First-principles data

Q: What does MACE-MPA-0 (machine-learned potential) give for Fe substituting for Co (4-fold site) in MgCo6AsP3 (space group P-6m2) (1 in 18)?
A: The ΔE_sub is 0.27 eV.

Task: estimate the r2SCAN meta-GGA result for Fe4Pt3CuNi (space group Cm) (remark: doubtful: it includes the strain energy of another functional's geometry).
Answer: formation energy from the elements -0.20 eV atom⁻¹

Task: estimate the optB86b-vdW result for a neutral In-on-Hf antisite in MgIn2HfO6 (space group R3) (40-atom cell).
Answer: M_tot per cell 0.992 μB and maximum spin magnetic moment on a single atom 0.100 μB

Task: estimate the SCAN+rVV10 result for Se substituting for S in Cu3NbS2Te2 (space group Cmm2) (1 in 8) (remark: doubtful: it includes the strain energy of another functional's geometry).
Answer: ΔE_sub 0.36 eV

Task: estimate the DFT-LDA result for a Sn-on-As substitution (Sn_As) (site 3 of 6) in In2GaAs3 (space group Pm, no. 6) (1 in 12) (remark: doubtful: it includes the strain energy of another functional's geometry).
Answer: ΔE_sub 1.29 eV

Task: estimate the HISS+SOC result for AuCuGa2O4 (space group P-6m2, no. 187).
Answer: calculated E_gap 2.05 eV

Q: What does DFT (PBEsol) give for a Cu-on-Ag substitution (Cu_Ag) in Ag2S3 (space group Fdd2, no. 43) (1 in 12)?
A: The ΔE_sub is -0.34 eV.

Task: estimate the optB88-vdW result for the TaPd6Cu5 (010) surface (space group Cmmm, no. 65) (17.6 Å film).
Answer: density of states within about 0.2 eV of the Fermi energy 0.321 states/eV per atom

Q: What does SevenNet-l3i5 (machine-learned potential) give for the (010) surface of MgPdF4 (space group Cmmm) (13.3 Å film)?
A: The surface energy γ is 0.24 J/m2.

Task: estimate the r²SCAN+SOC result for a neutral Cu vacancy (site 4 of 4) in HfZrCu6 (space group Pmm2) (32-atom cell, from the pure elements) (remark: doubtful: it includes the strain energy of another functional's geometry).
Answer: E_f 0.92 eV

Q: What does DFT (PBEsol) give for a Hf-on-Y substitution (Hf_Y) in tetragonal yttrium dicarbide (1 in 8)?
A: The ΔE_sub is 0.85 eV.

Q: What does DFT (PBEsol) give for Ti2Te (space group C2/m)?
A: The calculated E_gap is 0.00 eV.